Computed values

[PBEsol on r2SCAN+rVV10 geometries] free-standing HfO₂ slab (parent phase: polar orthorhombic Pca21, orientation: (100), cation layers: 6), 2 Sm_Hf (top cation layer) + 1 V_O per 1×2 cell, cell area 51 Å², clean slab, polar axis ∥ [001] (remark: not checked against measurements; the doped film is only metastable): solution energy (taking up bixbyite Sm2O3 and giving off monoclinic HfO2) = -0.075 eV per Sm, change on doping in the vacuum-level step (face near the dopants minus far face) = -1.39 eV